Calculated properties

| crystal | space group | theory | remark | ΔH_mix relative to Bi2O2Te (I4/mmm) and Bi2S2Te (I4/mmm) [meV atom⁻¹] |
|---|---|---|---|---|
| Bi4SO3Te2 | C222 | HSE | doubtful: it includes the strain energy of another functional's geometry | 97.75 |
| Bi2SOTe | I-4m2 | SCAN | doubtful: it includes the strain energy of another functional's geometry | 193.5 |